First-principles data

formula & space group & case & method & color coordinate b* & chroma & total solar absorptance of a smooth, flat surface [%] & daylight transmittance at a film thickness of 10 nm [%] & hyperbolic bandwidth [eV] & variation of reflectance R with polarisation at 633 nm [points] \\
\hline
trigonal Hf24N23 & P31m & wavelength: 633, thickness: 10 & r2SCAN meta-GGA & 10 & 10 & 29 & 38 & 0.00 & 12 \\
NiCu3Ga4Al4 & P-43m & wavelength: 633, thickness: 10 & DFT (PBEsol) & -19 & 19 & 27 & 25 & 0.00 & 0 \\
hexagonal Rh2Ir & P63/mmc & wavelength: 633, thickness: 10 & DFT (PBEsol) & 4 & 4 & 19 & 10 & 0.00 & 6 \\
tetragonal Li10Ca9La6Mg4Au16Te15 & P4/mmm & wavelength: 633, thickness: 10 & r2SCAN meta-GGA & 34 & 35 & 48 & 61 & 0.04 & 32 \\